Compound  Symmetry  Case  Theory  Remark  Result
one Cl atom replacing one O atom in amorphous Ga-Zn oxide (Ga:Zn atomic ratio 1:1)  -  averaged over sites, E_F = CBM, ½Cl₂ and ½O₂ references  DD-PBE0  a learned potential made the glass; not checked against measurements  formation energy in charge state +1 2.88 eV
4H-SiC  -  P–Sc complex (P_C–Sc_Si), 4H polytype, charge 0, on the C site with 4 Si at 1.89 Å and the Si site with 4 C at 1.88 to 1.89 Å, atom: Sc with 4 C at 2.08 to 2.38 Å, 1 P at 2.43 Å and 3 Si at 2.68 Å, part of the defect  PBEsol ΔSCF on r²SCAN geometries  such values missed their lab check, which had only other elements  ΔE_B(Sc 2p) relative to Sc_Si (q = -1) -0.02 eV
A-type La₂O₃  -  Sc-for-La substitution (Sc_La), charge -1, spin 1/2, about Cs symmetry, nucleus: La with 7 O at 2.39 to 2.84 Å, 3.75 Å from the atom with the most spin, mean of 2 alike  r²SCAN on HSE06 geometries  the cell is far too small for this state  net unpaired spin inside the atomic Voronoi polyhedron 0.092 electrons
Ta₂N  P-3m1, No. 164  freestanding 1.17 nm thick membrane with (01-11) surface orientation, made, 15 atomic planes, both surfaces ending in Ta 0.18 Å above the adjacent N plane as cut  PBEsol on rescaled r²SCAN geometries  this method missed its lab check on elements' work functions  WF 3.86 eV
Ti₂AlN  P6₃/mmc, No. 194  Cd-for-N substitution (Cd_N)  r2SCAN meta-GGA  not checked against measurements  dissolution energy of Cd with bulk Cd and N₂ as reference states 10.88 eV
aqueous [Sc(C2H7O7P2)(H2O)6]²⁺  -  square antiprismatic, singlet, ligand bound by 2 phosphoryl O, protonated at alcohol O and phosphoryl O ×3; ligand, in any protonation state: 1-hydroxyethane-1,1-diphosphonate  B3LYP-D4/C-PCM with no outer waters  -  highest harmonic frequency 3837 cm⁻¹
Q³ α-cristobalite SiO₂(101) surface (4.9 SiOH nm⁻²)  -  band of the O-H stretch of weakly hydrogen-bonded OH bonded to Si (the higher in wavenumber of 2 such; 2 modes per cell) at the reacting site before the step O-H* + Hf(NEt2)4 → O-Hf(NEt2)3* + HNEt2, 1.6 nm² surface cell  r²SCAN+rVV10  such values missed their lab check in r2SCAN+rVV10; rough for a hydrogen-bonded group  fundamental frequency in the Morse oscillator model 3582 cm⁻¹
corundum (Al₂O₃)  -  interstitial Fe atom (Feᵢ), charge state +3, 1 unpaired electron  HSE06 (partly with r²SCAN force constants) + T-matrix  not checked against measurements; the defect's scattering is probably a little low; a charged defect's resonance can depend on the cell's size; leaves out scattering by the defect's spin or reorientation  f_res,min from the phonon scattering phase shifts, sharp or broad resonance 6.1 THz
SiO₂/4H-SiC(11-20)  -  C atom (bonded to 1 H at 1.10 Å and 3 Si at 1.85 to 1.86 Å; bonded to the added H; 0.7 Å into the 4H-SiC from the interface) at a Si vacancy with added 2 H (charge -1; spin moment 1 μB; 2.1 Å into the 4H-SiC from the interface) in a stack  PBEsol ΔSCF on HSE06 geometries  atoms' shifts narrowly missed their lab check; one small model of the interface  C 1s core-level shift in the initial-state approximation, relative to the average for atoms inside the 4H-SiC in the absence of the defect -0.99 eV; core-hole screening component of the carbon 1s XPS shift from the mean peak position inside the 4H-SiC without the defect 0.49 eV
clean β-Si₃N₄(10-10) slab  -  C atom (in C5H7O2; bonded to O and 2 C; one of 2 alike) of reacted acetylacetone (enol) (split into C5H7O2 (on Si) and H (on N)), areal coverage of 0.76 per square nanometer  r²SCAN ΔSCF on r²SCAN+rVV10 geometries  not checked against measurements; other products may be lower  initial-state part of the C 1s shift (relative to C bonded to O and 2 C in gaseous Hacac, C-O 1.25 Å, C-C 1.43 to 1.50 Å) 2.69 eV
the aqueous cleavage of the Si-Si bond of SiH(OH)-SiH2 in the ring SiH(OH)(SiH2)5 (a cluster model of amorphous silicon) by F⁻  -  3 further explicit waters, etchant at 1 mol/L, associative path  r²SCAN-D4/SMD//B3LYP-D4  this method missed its lab check  G(reactant complex) − G(separated reactants) at 25 °C 10.9 kJ mol⁻¹; ΔG_TS1 relative to the sum of the isolated reactants (Si–F bond making, T = 25 °C) 38.5 kJ mol⁻¹; relative Gibbs energy of intermediate 1 (adduct, 25 °C, separated reactants = 0) 34.5 kJ mol⁻¹; Gibbs free energy change at 25 °C from the separated reactants to the second intermediate, with the bond broken and a new group bonded to the central atom 34.4 kJ mol⁻¹; relative Gibbs energy of the third transition state (hydrogen transfer, 25 °C, separated reactants = 0) 29.6 kJ mol⁻¹; G(product complex) − G(separated reactants) at 25 °C -52.7 kJ mol⁻¹
a-Ta₃N₅  -  one He atom, most favorable site in one cell, center to nearest glass atom 2.6 Å before insertion, shortest contact after insertion 2.61 Å for He–N  rev-vdW-DF2 on r²SCAN+rVV10 geometries  not checked against measurements; a learned potential made the glass  ΔE_sol (free gas → dissolved state, negative if exothermic) 0.15 eV
corundum-type Ga₂O₃  -  interstitial Zn atom (Znᵢ), +2 charge state, 1 × 10²⁰ defects per cm³, at 300 K within the relaxation time approximation, excluding scattering by free carriers  PBEsol (partly with r²SCAN force constants) + T-matrix and Boltzmann transport  the same calculation in r2SCAN missed its lab check on dopants that give free carriers; the defect's scattering is probably a little low  ν at 50% cumulative κ_L 2.2 THz; cutoff phonon mean free path for 50% accumulation of κ_lat 58 nm
amorphous 2:3:1 indium-gallium-zinc oxide  -  Ga atom (bonded to 5 O; 2.58 Å from the defect) at interstitial H (charge +1; as a hydroxyl; nearest metals Ga at 2.6 Å, Ga at 2.6 Å, In at 2.7 Å, Zn at 2.8 Å and Ga at 2.8 Å)  HSE06 on r²SCAN geometries  such values missed their lab check; a learned potential made the glass; includes a lasting rearrangement of the glass; the sign means little, as η is near 1  ⁷¹Ga quadrupole coupling C_Q (eQV_zz/h) -23.2 MHz
step in which adsorbed NH₂ and adsorbed O react to give adsorbed NH and adsorbed OH on Ir(100)  -  -  r²SCAN+rVV10//rev-vdW-DF2  the same calculation in rev-vdW-DF2 missed its lab check; a lower minimum lies just before the saddle  activation barrier from reactants adsorbed at infinite separation 0.30 eV
a-InZnO (In:Zn = 1:1)  -  O atom (bonded to 3 In and 1 Zn; 3.69 Å from the defect) at interstitial H (charge +1; as a hydroxyl; nearest metals In at 2.6 Å, In at 2.6 Å, In at 2.8 Å, Zn at 2.9 Å and Zn at 3.1 Å)  r2SCAN meta-GGA  such values missed their lab check; a learned potential made the glass  C_Q(¹⁷O) -3.05 MHz; asymmetry parameter of the nuclear quadrupole interaction 0.65
a-GaZnO (Ga:Zn = 1:2)  -  O atom (bonded to 1 Ga and 3 Zn at 1.84 to 2.05 Å), sample 4, generated by quenching, no defect introduced  r2SCAN meta-GGA  such values missed their lab check; a learned potential made the glass  C_Q(¹⁷O) -2.11 MHz; asymmetry parameter of the nuclear quadrupole interaction 0.83
wurtzite AlN  P63mc  Ca on Al's site next to Mg on Al's site, charge +1, spin 3/2, about Cs symmetry, nucleus: Ca with 5 N at 2.20 to 2.75 Å, part of the defect, 2.2 Å from the atom with the most spin  PBEsol on HSE06 geometries  a state with opposed spins is lower; the ground state is unsure; the isotropic part lacks core polarization  isotropic ⁴³Ca hyperfine coupling a 3.26 MHz; anisotropic ⁴³Ca hyperfine constant b (A∥ = a + 2b) 2.48 MHz
nonpolar orthorhombic Pbcn Hf₀.₅Zr₀.₅O₂ co-doped with 6.25% La on the cation sublattice and 3.12% Cl on the anion sublattice  -  fully relaxed, single Hf₁₅Zr₁₅La₂O₆₂Cl₂ SQS  HSE06 on r²SCAN+rVV10 geometries  not checked against measurements  theoretical bandgap energy (counting any defect levels) 5.75 eV
subsurface N_i in CuAl₂(001) (θ phase, Al termination)  -  least strongly bound atom of the N adlayer (9.6 nm⁻², 7 per cell), lowest-energy site at a depth of 2.15 to 5 Å, other adatoms remaining on the surface  BEEF-vdW on rescaled rev-vdW-DF2 geometries  the same calculation in rev-vdW-DF2 missed its lab check on pure metals; the layer reconstructs the surface, and other reconstructions may be lower; a whole plane shifted sideways, so it may depend on the slab's size; metastable, as a structure with another adatom moved lies lower; reference state: metastable, as a structure with another adatom moved lies lower  energy referenced to nitrogen adsorbed on the surface -0.29 eV
silicon vacancy (V_Si) in the vicinity of the Si(111)-Si₃N₄ interface  -  3.7 Å into Si from interface 1, 4-fold Si-coordinated site  r2SCAN meta-GGA  one site in one model; the defect moves or rebonds away from this site; the same calculation in HSE06 missed its lab check  trap energy E_T − E_V for the 0/-1 transition, referenced to the Si valence band 0.66 eV
diamond (C)  -  Zr at a substitutional site (Zr_C), most stable configuration of each charge state  HSE06 hybrid DFT  -  relaxation volume of the defect with charge -1, electron chemical potential at the VBM 16.3 Å³; relaxation volume for q = -1, E_F at the CBM 15.5 Å³; lower bound over defect orientations of the formation energy change per unit tensile biaxial strain in the (001) plane, charge -1, Fermi level at VBM -886 meV/%; maximum dE_f/dε over defect orientations for biaxial tensile strain in the (001) plane, q = -1, E_F at the VBM -759 meV/%; minimum ∂E_form/∂ε over orientations, uniaxial tension along [110] with lateral relaxation, charge state -1, Fermi level at E_v -439 meV/%; max ∂E_form/∂ε for [110] uniaxial stress, tension positive, maximum taken over orientations, charge state q = -1, ε_F = VBM -376 meV/%
hydroxylated m-HfO₂(-111) with 2.3 terminal and 2.3 bridging OH groups per nm²  -  reaction O-H* + FeCp2 → O-Fe(C5H5)* + CpH (first ligand exchange), 1.31 nm² supercell  r²SCAN+rVV10  -  ZPE correction to the adsorption energy of the unreacted adsorbed state 0.01 eV; ZPE contribution to the overall reaction energy, with reactants and products both at infinite separation -0.09 eV
a-InZnO (In:Zn = 1:5)  -  Zn atom (bonded to 4 O; 2.69 Å from the defect) at an O vacancy (charge 0; the missing O was bonded to 1 In and 3 Zn; nearest metals In at 2.1 Å, Zn at 2.2 Å, Zn at 2.5 Å, Zn at 2.7 Å and Zn at 3.1 Å)  HSE06 on r²SCAN geometries  such values missed their lab check; a learned potential made the glass; it may ionize in a larger cell  electric quadrupole interaction constant C_Q(⁶⁷Zn) -36.9 MHz
gaseous IrCl(OH)  -  name: chloro(hydroxo)iridium  binary-encounter-Bethe (BEB) theory on G0W0 levels//ωB97X-D3(BJ)  not checked against measurements  total EI cross section (10 eV) 0.0351 Å²; total EI cross section (12 eV) 0.493 Å²; total EI cross section (15 eV) 2.02 Å²; total EI cross section (20 eV) 4.68 Å²; total EI cross section (30 eV) 8.15 Å²; total EI cross section (50 eV) 10.9 Å²
cathodic reaction of [PtCl(OH)₄(H₂O)]⁻ with 2 H⁺ and 2 e⁻ to give [PtCl(OH)₂(H₂O)]⁻ and 2 H₂O in aqueous media  -  -  ωB97M-V/SMD//B3LYP-D4 with 12 explicit outer waters  the method's mean absolute error on like measurements is 0.19 V  E°_red (vs. SHE) 0.98 V
interstitial C near the interface of Al2O3 on 4H-SiC(0001)  -  0.7 Å into the amorphous Al2O3 from interface 1, the Si face, (0001), of 4H-SiC against Al2O3, bonded to 1 C + 3 Si at charge +2, bonded to 4 Si at charge -2  r2SCAN meta-GGA  one site in one model; a metastable level in HSE06; includes a wider rearrangement of the stack; the defect moves or rebonds away from this site; not converged with the cell's size; the same calculation in HSE06 missed its lab check  trap energy E_T − E_V for the 0/-1 transition, with E_V of 4H-SiC 1.47 eV; trap energy E_T − E_V for the -1/-2 transition, with E_V of 4H-SiC 0.65 eV
clausthalite (PbSe)  -  Mg-for-Pb substitution (Mg_Pb)  r²SCAN+rVV10 with HSE06 band edges  this method missed its lab check  only stable charge state 0.00 e
a-GaZnO (Ga:Zn = 1:5)  -  O atom (neighbours Zn at 1.95 Å (which has 4 O), Zn at 1.95 Å (4 O), Zn at 1.96 Å (4 O), Zn at 2.05 Å (4 O)), defect-free, melt-quenched sample 4, broadened by 1 eV, energy scale aligned to the experimental peak of ZnO  LAK with a full core hole on r²SCAN geometries  not checked against measurements; a learned potential made the glass  peak absorption cross section at the oxygen K edge (1st peak out of 2) 1.12 Mb; O K-edge absorption cross section at the 2nd of 2 peaks 1.06 Mb
ring-opening step cyclo[C(C)CHCHCHCH]* -> CHCHCHCHCC* on the Rh(100) surface  -  -  optB88-vdW//rev-vdW-DF2  not checked against measurements  energy change of the surface reaction, each species adsorbed on its own 0.10 eV
P-on-Mo substitution at the tetragonal-MoSi₂(110)/TiN(001) coincidence interface  -  solute at the most open of the Mo sites, 1.06 nm² of interface per solute, matching 6:12 surface unit cells, rotated 1.7°, TiN at 2.7% and -3.8% strain  r2SCAN meta-GGA  not checked against measurements; an idealized interface, with no sites tried inside the TiN; the solute relaxes over 1 Å off that site  segregation energy relative to a substitutional site in bulk MoSi₂ (negative = favorable segregation) -4.01 eV
OH-terminated anatase TiO₂(001) with 4.7 terminal OH groups per nm²  -  reaction O-H* + GaMe3 → O-GaMe2* + CH4 (first ligand exchange), 1.28 nm² supercell  r²SCAN+rVV10  not checked against measurements  precursor-state adsorption energy before reaction (negative = bound) -0.94 eV; energy of reaction between isolated reactants and isolated products -1.57 eV; energy of the separated products relative to the separated reactants, at the best site found -2.17 eV; reaction energy to the adsorbed product state, referenced to the separated reactants, before desorption -1.80 eV; energy required to desorb the gaseous product 0.23 eV